Calculations on the reactant complex of the gas-phase abstraction Cu(iPr-amd) + O → Cu(CH3CH(CH3)NC(CH2)NCH(CH3)CH3) + OH (triplet; iPr-amd: N,N'-diisopropylacetamidinate) with ωB97X-D3(BJ) yield a scissile C–H bond distance of 1.10 Å, a Mayer bond order of the C–H bond broken in the reaction of 0.94, an O-H bond distance (bond that forms during the reaction) of 6.02 Å and an O-H MBO (bond formed on reaction) of 0.00.
With PBEsol on HSE06 geometries, we obtain for vanadium incorporated on the B sublattice in BN (boron nitride) (F-43m, cubic) (q = 0, S = 1, ~T_d) a N↑ − N↓ summed over all B atoms of 0.15 electrons, a N↑ − N↓ summed over all N atoms of 0.12 electrons and a N↑ − N↓ summed over all V atoms of 1.72 electrons.
Calculations on the reaction N2H4* → 2 NH2* on Ru(10-15) precovered with 1.8 (EtCp) per nm² (1.69 nm² cell) with harmonic transition-state theory on RPBE//rev-vdW-DF2 (remark: any barrier to entering the layer is left out) yield a log10 of the reactive sticking coefficient at 300 °C, neglecting site blocking by the layer of -0.6.
With optB88-vdW//rev-vdW-DF2, we obtain for bond scission in CH3NC(CH3)NCH2* to give CH3NC(CH3)N* and CH2* on NiSi(010) with a mixed Ni–Si termination (axis convention b < a < c) (remark: the same calculation in rev-vdW-DF2 missed its lab check) a transition-state energy relative to the adsorbed reactant of 1.31 eV and an E_TS relative to the gas-phase reactant of -2.52 eV.
Calculations on SnO2 (P42/mnm) with Te on 4.17% of the Sn sites (1.1×10²¹ cm⁻³) (periodic array of neutral dopants, at the undoped r2SCAN lattice, no spin-orbit coupling) with HSE06 on r²SCAN geometries (remark: not checked against measurements) yield a ΔE_V on doping (host-core aligned) of -0.020 eV, a remaining spectral weight at the top of the valence band of 100 % and a Te character of the VBM of 0.0 %.
With r²SCAN-D4/SMD//B3LYP-D4, we obtain for In–N bond cleavage in In(OH)2(H2O)-NH2 (a cluster model of InN) by OH⁻ in aqueous solution (1 M etchant, +3 explicit H2O, hydrolytic cleavage) (remark: this method missed its lab check; includes the metal's uptake of water; the metal may hold too few waters) a ΔG(separated reactants → product complex) at 25 °C of -9.1 kJ mol⁻¹.
Calculations on one impact of a neutral 25 eV Ar atom on reconstructed F-terminated a-Al2O3 surface (normal incidence (polar angle 0°), impact parameter 0.1 Å to the highest atom (F), 0.07 Å to F 1.3 Å above the top and 0.98 Å to Al at the top, slab temperature 0 K, at the force maximum on the projectile) with r²SCAN+rVV10 on r²SCAN geometries (remark: not checked against measurements; one trajectory, not a mean; a learned potential made the glass) yield a potential energy V (zero for the slab at rest with the projectile far away) of 9.98 eV.
Calculations on hydrolytic Ge–N bond scission by H2O in aqueous solution (oxidised germanium nitride surface modelled as a GeF3-NHGe(OH)3 cluster) (associative reaction in pure water with 3 more waters included explicitly) with r²SCAN-D4/SMD//B3LYP-D4 (remark: this method missed its lab check) yield a free energy of the pre-reaction complex with respect to the isolated reactants at 25 °C of 5.0 kJ mol⁻¹, a free energy of intermediate 1 (adduct) at 25 °C with respect to the separated reactants of -25.0 kJ mol⁻¹, a free energy of intermediate 2 (an adduct) with respect to the isolated reactants at 25 °C of -38.1 kJ mol⁻¹, a G_rel of the 3rd TS (H transfer, T = 25 °C, zero at separated reactants) of -37.6 kJ mol⁻¹, a G(INT3, adduct) − G(separated reactants) at 25 °C of -47.9 kJ mol⁻¹ and a Gibbs free energy of TS4 (Ge–O bond formation) relative to the separated reactants at 25 °C of -34.7 kJ mol⁻¹.
With PBEsol ΔSCF on r²SCAN+rVV10 geometries, we obtain for an F atom (bonded to Ge of the surface) of reacted NF3 (split into FN (on Ge and Si), F (on Si) and F (on Ge)) on Cl-terminated Si0.5Ge0.5(100)-(2×1) (one Cl per dimer atom) (θ = 0.82 nm⁻²) (remark: one random arrangement of the alloy; other products may be lower) an E_B(F 1s) (adsorbate-free surface E_vac = 0, calibrated to one experimental line) of 689.91 eV.
Calculations on an N atom (bonded to 2 C and Hf; one of 4 alike) of intact adsorbed Hf(NEtMe)4 on Si(100)-(2×1) slab with one OH at the same end of every dimer in a row and one H at the opposite end (θ = 0.42 nm⁻²) with r²SCAN+rVV10 (remark: the surface is metastable, as it has a lower form; at best metastable, as a reacted form is lower) yield a d_N-C of 1.45 Å, a d_N-Hf of 2.02 Å and a perpendicular height above the outermost heavy atom of the adsorbate-free substrate of 4.4 Å.
With r²SCAN on HSE06 geometries, we obtain for W incorporated on the Ga sublattice in β-gallium sesquioxide (C2/m, monoclinic) (charge 0, spin 3/2, on the Ga site with 6 O at a mean 2.00 Å, about Cs symmetry, nucleus: Ga with 4 O at 1.83 to 1.87 Å, 3.33 Å from the atom with the most spin) (remark: rough, as it's sensitive to the k-mesh; the isotropic part lacks core polarization; in a test radical the isotropic part was over 25% off the all-electron value) an isotropic hf interaction constant a of ⁶⁹Ga of 16.0 MHz and a dipolar hyperfine coupling T(⁶⁹Ga) (A∥ = A_iso + 2T) of 0.66 MHz.
With harmonic transition-state theory on r²SCAN+rVV10//rev-vdW-DF2, we obtain for HCHO(ads) → CH2(ads) + O(ads) on CoSi2(110) with mixed Co/Si termination (remark: the same calculation in rev-vdW-DF2 missed its lab check on barriers) a decadic logarithm of the forward rate coefficient in s⁻¹ at 200 °C of 7.3, a decadic logarithm of the forward rate coefficient in s⁻¹ at 300 °C of 8.3, a decadic logarithm of the forward rate coefficient in s⁻¹ at 400 °C of 9.0, a log10 of the reverse rate coefficient in s⁻¹ per surface site at 300 °C, for unit coverages of the reacting species of -4.8 and a log10 of the fraction of gas-phase collisions with the surface that lead to reaction at 300 °C of 0.0.
With r2SCAN, we obtain for a Zn atom (bonded to 3 O; to 4 O without the defect; 1.65 Å from the defect) at an O vacancy (charge 0; the missing O was bonded to 1 In and 2 Zn; nearest metals Zn at 1.7 Å, In at 1.8 Å, Zn at 2.3 Å, Zn at 3.4 Å and Zn at 3.5 Å) in amorphous indium zinc oxide with an atomic In:Zn ratio of 1:1 (remark: such values missed their lab check; a learned potential made the glass; the structure isn't a minimum in HSE06) a ⁶⁷Zn quadrupolar coupling constant C_Q of 20.4 MHz and a quadrupole asymmetry parameter η of 0.33.
Calculations on the dissociation of adsorbed AlH2(N(CH3)3) into adsorbed AlH2 and adsorbed N(CH3)3 on Al-terminated NiAl(100) with optB88-vdW//rev-vdW-DF2 (remark: the same calculation in rev-vdW-DF2 missed its lab check; only an estimate, as no saddle converged) yield a transition-state energy relative to the adsorbed reactant of 0.88 eV.
With r²SCAN+rVV10, we obtain for a surface Mo atom (bonded to 10 Mo, and to 2 C of the adsorbate; level with the adsorbate-free surface's top heavy atom; one of 2 alike) beside intact adsorbed Mo(C6H6)2 on bare Mo(110) slab (θ = 0.89 nm⁻²) (remark: partly dissociated, with a bond stretched by over 18%) a minimum Mo–Mo bond length of 2.63 Å, a largest bonded Mo–Mo distance of 3.15 Å, a minimum substrate–adsorbate bond length d(Mo–C) of 2.09 Å and a maximum bond length r_max(Mo–C_ads) of 2.29 Å.
With PBEsol, we obtain for Hf0.75Zr0.25O2:Ge (Pca2₁, Ge on 3.12% of cation sites) (unstressed, one Hf23Zr8GeO64 SQS, uniform polarization inversion, polar → tetragonal → reversed polar) (remark: the same calculation in r2SCAN+rVV10 missed its lab check; real films switch at far lower fields) a forward intrinsic coercive field (maximum-slope estimate from the switching path) of 12.9 MV/cm and an E_c,int from the path's maximum slope, backward direction of 12.2 MV/cm.
With HSE06 on r²SCAN geometries, we obtain for a Ga atom (with a share of the trapped electrons; neighbours O at 1.89, 1.93 and 1.94 Å; nearest metal Zn at 2.47 Å; 1.49 Å from the defect) at an O vacancy (charge 0; the missing O was bonded to 1 Ga and 2 Zn; nearest metals Ga at 1.5 Å, Zn at 1.5 Å, Zn at 2.1 Å, Ga at 3.2 Å and Zn at 3.4 Å) in amorphous Ga-Zn oxide (Ga:Zn = 1:2) (remark: such values missed their lab check; a learned potential made the glass; the sign means little, as η is near 1) a quadrupole interaction constant C_Q of the ⁷¹Ga nucleus of 18.1 MHz and a quadrupole asymmetry parameter η of 0.93.
With HSE06 ΔSCF on r²SCAN+rVV10 geometries, we obtain for a Cl atom (bonded to Ge of the surface; accepting an H bond from O) of reacted HfCl4 (split into Cl3HHfO (with OH from the slab, on O) and Cl (on Ge)) on Ge(100)-(2×1) slab with one OH at the same end of every dimer in a row and one H at the opposite end (θ = 0.78 nm⁻²) (remark: not checked against measurements; other products may be lower) an E_B(Cl 2p3/2) − E_B(Cl 2p3/2, Cl bonded to Hf in HfCl4 gas) of -2.71 eV.
Calculations on an In atom (bonded to 5 O at 2.07 to 2.28 Å) in a-In–Ga–Zn–O with cation ratio In:Ga:Zn = 1:1:4 (undefected host, quenched structure no. 6) with LAK on r²SCAN geometries (remark: such values missed their lab check, which had only other elements; a learned potential made the glass) yield a ¹¹⁵In quadrupolar coupling constant C_Q of -274 MHz.
With r2SCAN, we obtain for interstitial O near the interface of Al2O3 on GaN(0001) (3.2 Å into the GaN from interface 1, the Ga face, (0001), of GaN against Al2O3, bonded to 4 Ga at charge +2, bonded to 2 Ga + 1 N at charge 0) (remark: one site in one model; includes a wider rearrangement of the stack; the defect moves or rebonds away from this site; the same calculation in HSE06 missed its lab check) an effective correlation energy U_eff at charge state +1 of -0.20 eV.
Calculations on a bilayer of GaSe-type Ga2SSe (Se-Ga-Ga-S from the bottom) on GaS in AbbA AbbA stacking (stacking written from the bottom layer up, anion sites capitalized, lattice mismatch fully accommodated by strain) with optB86b-vdW (remark: not checked against measurements) yield a dipole potential step (upper vacuum relative to lower vacuum) of -271.5 mV.
Calculations on P on C's site next to Ti on Si's site in 4H-SiC (P63mc) (on the quasi-cubic site of C and the quasi-cubic site of Si, net spin 0 μB at charge +1 and 1 μB at charge 0) with HSE06 yield a mass-weighted atomic displacement between the relaxed +1 and 0 charge states of 0.85 amu^½ Å and a largest single-atom relaxation between charge states +1 and 0 of 0.09 Å.
Calculations on the band of the C-H stretch of CH bonded to two C (one mode per cell) at the reacting site after the step RuCp2 → Ru(C5H5)* + C5H5* on bare copper (111) substrate (simulation cell of 0.9 nm²) with rev-vdW-DF2 (remark: such values missed their lab check in r2SCAN+rVV10; the product may have lower forms) yield a wave number (harmonic) of 3069 cm-1.
Calculations on interstitial Ar in Ir (Fm-3m) (under 1 bar of Ar, if no compound forms) with r²SCAN+rVV10 on rescaled r²SCAN geometries (remark: not checked against measurements; the small cell strains the interstitial, raising its energy) yield a log10 of the argon solubility (atoms per host atom) at 100 °C of -219.7, a log10 of the argon solubility (atoms per host atom) at 400 °C of -125.0 and a log10 of the argon solubility (atoms per host atom) at 800 °C of -81.1.
With HISS, we obtain for an O-vacancy defect near the HfO2(100) (orthorhombic)/SiO2 (amorphous) interface (0.3 Å into the orthorhombic HfO2 from interface 2, total charge +1, reaction: H in the O vacancy → the vacancy + H on a nearby anion) (remark: one path at one site in one model; not checked against measurements) a forward activation energy of 2.44 eV, an activation energy of the reverse reaction of 1.30 eV and an energy of reaction (final minus initial state) of 1.14 eV.
Calculations on an O atom (of a hydroxyl; neighbours Ga at 1.88 Å (which has 4 O), In at 2.15 Å (6 O); H at 0.988 Å; 0.99 Å from the defect) at interstitial H (charge +1; as a hydroxyl; nearest metals Ga at 2.4 Å, In at 2.5 Å, Ga at 2.5 Å, Ga at 2.8 Å and Ga at 3.0 Å) in a-In–Ga–Zn–O with cation ratio In:Ga:Zn = 2:3:1 with r2SCAN (remark: not checked against measurements; a learned potential made the glass; includes a lasting rearrangement of the glass; without the cell's charged background, about 0.2 eV higher per unit of positive charge; with the core hole its sign may differ) yield an initial-state O 1s binding energy relative to the average for oxygen in the defect-free film of 1.00 eV and an initial-state chemical shift of the O 1s XPS binding energy from the same atom's defect-free value of 1.14 eV.
Calculations on an In atom (neighbours O at 2.00, 2.03, 2.06 and 2.09 Å; nearest metal Ga at 3.23 Å; 2.26 Å from the defect) at an O vacancy (charge +2; the missing O was bonded to 3 In and 1 Ga; nearest metals In at 2.3 Å, Ga at 2.4 Å, In at 2.6 Å, In at 2.8 Å and In at 3.8 Å) in amorphous indium gallium oxide with an atomic In:Ga ratio of 1:1 with r2SCAN (remark: not checked against measurements; a learned potential made the glass; without the cell's charged background, about 0.2 eV higher per unit of positive charge; with the core hole its sign may differ) yield an initial-state In 1s binding energy relative to the average for indium in the defect-free film of 0.57 eV and an initial-state chemical shift of the In 1s XPS binding energy from the same atom's defect-free value of 0.48 eV.
Calculations on a pair made of Y incorporated on the Hf sublattice and Cu at an interstitial site in baddeleyite-type hafnium(IV) oxide (charge -1, spin 1/2, about C1 symmetry, nucleus: O with 4 Hf at 2.10 to 2.32 Å, 2.88 Å from the atom with the most spin) with r²SCAN on HSE06 geometries (remark: this charge is never the stable one) yield a ¹⁷O quadrupole coupling constant of -0.54 MHz and a Voronoi spin population of the atom of 0.064 electrons.
Calculations on an intermediate of the gas-phase ligand exchange Ru(acac)3 + BH3 → RuH(acac)2 + BH2OC(CH3)(CHC(CH3)(O)) (doublet, with both the old and the new bonds; acac: acetylacetonate) with ωB97X-D3(BJ) yield a B-O bond distance (bond that forms during the reaction) of 1.50 Å and a B-O MBO (bond formed on reaction) of 0.83.
With HSE06 ΔSCF on r²SCAN+rVV10 geometries, we obtain for a C atom (bonded to 2 H, C and Si) of intact adsorbed Si(nPr)Cl3 on hydroxylated anatase TiO2(001) surface (4.7 terminal OH/nm²) (θ = 0.78 nm⁻²) (remark: not checked against measurements; the real surface's full reconstruction is left out) a core-level C 1s binding-energy shift (relative to C bonded to 2 H, C and Si in gaseous Si(nPr)Cl3) of -1.08 eV.
With HSE06, we obtain for S incorporated on the O sublattice in baddeleyite (zirconium(IV) oxide) (charge +3, spin 1/2, on the O site with 3 Zr at a mean 2.09 Å, about C1 symmetry, nucleus: Zr with 6 O at 2.03 to 2.30 Å and 1 S at 2.98 Å, 2.98 Å from the atom with the most spin) (remark: this charge is never the stable one; the isotropic part is numerically unsure by about 3 MHz; the isotropic part lacks core polarization) a zirconium-91 principal hyperfine coupling (smallest in magnitude) of 2.47 MHz, a zirconium-91 principal hyperfine coupling (intermediate in magnitude) of 2.92 MHz and a ⁹¹Zr principal hyperfine coupling constant of largest magnitude of -7.63 MHz.
With DD-RSH-CAM, we obtain for Cl incorporated on the P sublattice in ordered In0.5Al0.5P (P-4m2, tetragonal) (remark: a further charge may be stable) a highest stable defect charge state of 2 e and a lowest stable net charge of 0.00 e.